{"formula": "pristine Ir(111)", "case": "surface Ir atom (bonded to 9 Ir, and to N of the adsorbate; 0.2 Å above the adsorbate-free surface's top heavy atom) beside intact adsorbed N2, coverage 0.98 per nm²", "xc": "PBEsol ΔSCF on r²SCAN+rVV10 geometries", "Ir 4f7/2 XPS peak position on a Fermi-referenced binding-energy scale calibrated with one measured line [eV]": 60.92, "EB(Ir 4f7/2) − EB(substrate Ir 4f7/2) [eV]": 0.12}